Compound; Symmetry; Theory; Remark; Result
yttrium zinc arsenide YZn3As3; Ama2, orthorhombic; r²SCAN; -; average volume per atom 21.2 Å3/atom
Sr3Ga2GeSi; Imm2, orthorhombic; r²SCAN; metallic, and in good metals electrons carry most of the heat; "ratio of bulk modulus to shear modulus 1.31; longitudinal sound velocity 4.62 km/s; transverse elastic wave velocity v_t 2.84 km/s; mean acoustic wave velocity 3.13 km/s; θ_Debye 310 K; minimum phonon thermal conductivity 0.63 W/m·K"
Zr2Ni2Cu; P4/mbm; r²SCAN; -; "ε′(633 nm) -1.4; dielectric loss factor ε″ at 633 nm wavelength 22"
intermetallic MgPdZn4; F-43m, cubic; r²SCAN; -; average volume per atom 14.5 Å3/atom
AgAlMo2O8; C2/c; r²SCAN; -; "∂E_g/∂p -58.6 meV/GPa; theoretical ∂E_g/∂(ln V) 2.39 eV; theoretical volume deformation potential of the minimum direct band gap 2.16 eV; bulk modulus B 40.8 GPa"
Li4Ti3S8; R-3m; r²SCAN; -; "m_e* (∥ ab) 0.47 m_e; electron m* (∥ c) 4.7 m_e"
rubidium plutonium bromide RbPu2Br6; P-31m, trigonal; r2SCAN+rVV10; -; "elastic tensor component C11 25.5 GPa; elastic tensor component C12 16.2 GPa; elastic tensor component C13 10.3 GPa; elastic tensor component C33 13.8 GPa; elastic tensor component C44 5.3 GPa; elastic tensor component C15 2.8 GPa"
nickel protactinium oxide Ni3PaO6; R3, rhombohedral; r2SCAN+U; -; average volume per atom 11.0 Å3/atom
BaCl2; P-62m; r2SCAN+rVV10; -; "m_e* (∥ ab) 0.68 m_e; electron m* (∥ c) 0.50 m_e"
lithium manganese titanium oxide Li4MnTiO6; C2, monoclinic; r2SCAN+U; -; m(Mn) 2.61 μB
cesium gold fluoride Cs7Au4F; C2/m, monoclinic; r²SCAN; -; net magnetic moment μ 0.07 μB per atom
Rb2Cu(H2P2O7)2·2H2O; P-1, triclinic; r²SCAN; -; "ratio of bulk modulus to shear modulus 1.74; longitudinal sound velocity 3.53 km/s; transverse elastic wave velocity v_t 2.01 km/s; mean acoustic wave velocity 2.24 km/s; θ_Debye 289 K; minimum phonon thermal conductivity 0.79 W/m·K"
Sr2MnSbSe5; Cmc21, orthorhombic; r2SCAN+rVV10; -; theoretical band gap with SOC 0.00 eV
intermetallic HfNb11; Cmmm, orthorhombic; r²SCAN; -; "partial DOS of Hf 5d states at E_F per eV and Hf atom 1.27; partial DOS of Nb 4d states at E_F per eV and Nb atom 1.19"
thulium cobalt germanide TmCo2Ge2; I4/mmm, tetragonal; r²SCAN; -; "elastic tensor component C11 206 GPa; elastic tensor component C12 61.0 GPa; elastic tensor component C13 75.3 GPa; elastic tensor component C33 223 GPa; elastic tensor component C44 87.8 GPa; elastic tensor component C66 94.4 GPa"
HgBeO2; I-42d; r²SCAN; -; "m_e* (∥ ab) 0.29 m_e; electron m* (∥ c) 0.32 m_e"
HfNbSi2As2; P4mm, tetragonal; r²SCAN; -; ΔE_f -0.69 eV atom⁻¹
AuSb2P; Pmm2, orthorhombic; r²SCAN; -; "imaginary part of the interband dielectric function at 3 eV 13; imaginary part of the interband dielectric function at 5 eV 5.6"
intermetallic Ca4Pd4Ga3; C2/c, monoclinic; r²SCAN; -; ρλ along the worst axis 31.8 ×10⁻¹⁶ Ω m²
AgTeS2O8; C2/m, monoclinic; r2SCAN+rVV10 shifted to the HSE06 gap; -; "index of refraction at 589 nm approximately perpendicular to the bc-plane 1.90; refractive index at 589 nm in a direction 8° from the b axis 2.10; principal index of refraction at λ = 589 nm with vibration direction 7° from c 2.16"
Pb3SnBr6Cl2; C2/m, monoclinic; r2SCAN+rVV10; -; "electric field gradient (EFG) V_zz at tin nuclei 1.29 ×10²¹ V/m²; tin electric field gradient (EFG) asymmetry parameter 0.49; electric field gradient (EFG) V_zz at chlorine nuclei -7.68 ×10²¹ V/m²; chlorine electric field gradient (EFG) asymmetry parameter 0.62; Cl quadrupolar coupling constant C_Q (absolute value) 15.2 MHz; highest nuclear quadrupole resonance frequency of chlorine 8.05 MHz"
La4GeS3; I4/mmm; r2SCAN+rVV10; -; average volume per atom 26.6 Å3/atom
scandium cobalt germanide Sc3Co8Ge; R3m, rhombohedral; r²SCAN; -; m(Ge) 0.09 μB
CaCd2In; Cmcm; r²SCAN; -; "hyperbolic window width 0.00 eV; average interband ε₂ between 800 and 2500 nm 25"
MnTa2Se5; Cmcm; r2SCAN+rVV10; -; "d_NN(Mn–Se) 2.38 Å; d_NN(Ta–Se) 2.55 Å"
lithium niobium sulfide Li2NbS3; P-1, triclinic; r2SCAN + SOC; -; "spin splitting of the valence band 0.00 meV; linear-in-k valence-band spin-splitting parameter 0.00 eV Å; CB spin splitting 0.00 meV; conduction-band spin-splitting coefficient α 0.00 eV Å"
RbAgZrSeS2; P21/m, monoclinic; r2SCAN+rVV10; -; "electron DOS effective mass 1.2 m_e; electron effective density of states (Nc) at 300 K 3.4e+19 cm⁻³; energy of the next conduction band above the lowest one 0.18 eV; hole effective mass m_h* 0.77 m_e; DOS effective mass m*_DOS (holes) 1.4 m_e; hole effective density of states (Nv) at 300 K 4.2e+19 cm⁻³"
intermetallic Y5Pt4; Pnma, orthorhombic; r²SCAN; -; "shear modulus μ 18.2 GPa; E 51.4 GPa; Poisson's ratio ν 0.41; crystal density 9.79 g/cc; bulk modulus B 93.1 GPa; universal anisotropy index (5G_V/G_R + K_V/K_R − 6) 0.46"
calcium platinum indium germanide Ca3PtIn3Ge2; P-62m, hexagonal; r²SCAN; -; "occupation n_4s per Ge atom 1.5; centre of gravity of the occupied Ge 4s states with respect to the Fermi energy -8.18 eV; occupation n_4p per Ge atom 3.6; centre of gravity of the occupied Ge 4p states with respect to the Fermi energy -1.98 eV"
CaBiO3; Pnma; r²SCAN; -; ΔE_f -1.88 eV atom⁻¹
Nb2Pd4Pt; C2/m; r²SCAN; -; ΔE_f -0.47 eV atom⁻¹
intermetallic Ca3LaSn12; P4/mmm, tetragonal; r²SCAN; -; "mean Ca Bader volume 14.4 Å3; mean La Bader volume 23.1 Å3; mean Sn Bader volume 30.3 Å3"